Sn2Si3C2Ge3 (I-4m2), substitutional Ga impurity at the Si site (next to 4 C), 1 in 15 by HSE06 -> density of states within about 0.4 eV of the Fermi level 0.081 states/eV per atom
Hg2STe (I-42d), neutral Te vacancy defect, 32-atom cell, from the pure elements by PBEsol -> defect formation energy 1.36 eV
Cs2AgAuCl2F4 (Fmmm) by OFR2 (remark: doubtful: it includes the strain energy of another functional's geometry) -> energy of mixing from Cs2AgAuF6 and Cs2AgAuCl6 in the I4/mmm structure 34.11 meV/atom
RuIr2NiAl4 (P4mm), neutral Ru-on-Ir antisite (14-fold site), 32-atom cell by TPSS -> density of states within about 0.4 eV of the Fermi level 0.260 states/eV per atom
La5Ga2 (C2/c), substitutional In impurity at the Ga site, 1 in 8 by HSE06 (remark: doubtful: the cells may differ in a second way, such as a distortion that only some of them made, so their differences needn't come from the stated change) -> density of states within about 0.4 eV of the Fermi level 0.877 states/eV per atom
Cd5ZnS2Te4 (P1), substitutional Sb impurity at the Te site (site 3 of 4), 1 in 8 by r²SCAN -> substitution energy 1.65 eV
HfNi2ZnAl4 (I4/mmm), neutral Ni-on-Zn antisite defect, 32-atom cell, from the pure elements by HSE06 (remark: doubtful: it includes the strain energy of another functional's geometry) -> defect formation energy 0.35 eV
Mn2CoAl2B2(100) (Cmmm), 4.3 Å film by r²SCAN -> density of states within about 0.2 eV of the Fermi level 0.379 states/eV per atom, spin polarisation near the Fermi level 14.65 %, largest spin moment on one atom 3.264 μB
Ti2Ru6C (Fm-3m) by MACE-MPA-0 (machine-learned potential) -> energy of formation -0.31 eV per atom
Ta4B3Sn (P63/mmc), neutral B vacancy defect (site 1 of 2), 48-atom cell by HSE06 -> density of states within about 0.4 eV of the Fermi level 0.251 states/eV per atom
PtCu8 (I4/mmm), neutral C at an interstitial site, 27-atom cell, Cu-rich by PBEsol -> defect formation energy 2.72 eV
In7P3As3Sb (Imm2), neutral In vacancy (site 5 of 7), 28-atom cell, from the pure elements by PBEsol -> defect formation energy 3.77 eV
YCo2In (Pmma) by r²SCAN -> lattice constant a 4.974 Å, lattice constant b 4.019 Å, lattice constant c 7.261 Å
NbMo3N4 (P3m1) by r²SCAN -> density of states within about 0.4 eV of the Fermi level 0.349 states/eV per atom
Ga8Te3Se5 (Cm), sheet, 1 layer by LDA (remark: doubtful) -> ionization potential 5.63 eV
MgGa2SnO6 (P-3m1), neutral Ga-on-Mg antisite defect, 40-atom cell, from the pure elements by PET-OMat-S (machine-learned potential) (remark: doubtful: it relaxed to a cell whose proportions differ from the given one's by over 8%) -> defect formation energy 1.34 eV
Mo3RuN4 (P-6m2) by PET-OMat-S (machine-learned potential) -> elastic constant C44 109.8 GPa, Poisson's ratio (Hill average) 0.308
MgZn3Sn2SO7 (P1), far pair by HSE06 -> shortest distance between the two S atoms 5.231 Å
A15 V3Sb, substitutional Pb impurity at the Sb site, 1 in 8 by r²SCAN -> density of states within about 0.4 eV of the Fermi level 0.781 states/eV per atom
SrRuO3 (C2221), neutral Sr vacancy (5-fold site), 40-atom cell by HSE06 -> density of states within about 0.4 eV of the Fermi level 0.323 states/eV per atom
SrSnSeTe (Pmm2) by HSE06 -> computed widest gap near the Fermi level 0.867 eV, computed gap between filled and empty levels 0.867 eV
La2NiZnO6 (C2/m) by r²SCAN -> lattice constant a 9.420 Å, lattice constant b 5.425 Å, lattice constant c 5.523 Å
Ag2SiAs2(110) (I-42d), 12.0 Å film by sX-LDA -> electron affinity 4.12 eV
RhCo(110) (I41/amd), 10.2 Å film by PBEsol -> net moment 1.04 μB per atom
In3AsSb2(010) (Cmc21), 9.3 Å film by r²SCAN -> mean distance to the nearest neighbour 2.826 Å, distance between the film's outermost nuclei 8.492 Å, shortest distance between two atoms 2.607 Å
KNaTl2O2 (Cm), Zn substituting for Tl (site 1 of 2), 1 in 12 by PBEsol (remark: doubtful) -> net spin moment of the cell 0.258 μB, largest spin moment on one atom 0.007 μB
Ni2Sn3 (P63/mmc) by PET-OMat-S (machine-learned potential) (remark: without LO-TO splitting) -> top optical phonon 216 cm⁻¹
Y7Rh3 (P63mc) by MS-PBEl -> density of states within about 0.4 eV of the Fermi level 1.057 states/eV per atom
IrGaO4 (I41md), C substituting for O (next to 2 Ga and 1 Ir), 12.5% C by PBEsol -> density of states within about 0.4 eV of the Fermi level 0.370 states/eV per atom
RaAgPoF(101) (P4/nmm), 8.4 Å film by SCAN+rVV10 -> ionization potential 2.66 eV
In2Ga3Al3P8 (Pm), substitutional Pb impurity at the Al site (site 2 of 3), 1 in 6 by r²SCAN -> lattice constant a 6.916 Å, lattice constant b 3.964 Å, lattice constant c 13.17 Å, mean distance from the doped site to its 4 nearest neighbours 2.663 Å, change in volume per atom 2.576 %
HfNbTi2O8(010) (Cmmm), 10.0 Å film by HISS -> largest spin moment on one atom 0.700 μB